Task: estimate the r2SCAN+rVV10 result for a-C₀.₇₂B₀.₂₈ (2.901 g/cm3) (remark: a learned potential made the glass; this method failed its lab check; its conductivities tend to be low).
Answer: Allen-Feldman thermal conductivity at 600 K 3.06 W/m-K

Q: What does r2SCAN+rVV10 give for a-B₀.₆₆N₀.₂₆C₀.₀₈ (3.087 g/cm3) (remark: a learned potential made the glass; the glass is under strong stress; this method failed its lab check; its conductivities tend to be low)?
A: The Allen-Feldman thermal conductivity at 100 K is 0.490 W/m-K, the Allen-Feldman thermal conductivity at 150 K is 0.967 W/m-K, the Allen-Feldman thermal conductivity at 200 K is 1.45 W/m-K, the Allen-Feldman thermal conductivity at 250 K is 1.87 W/m-K, the Allen-Feldman thermal conductivity at 400 K is 2.73 W/m-K and the Allen-Feldman thermal conductivity at 500 K is 3.06 W/m-K.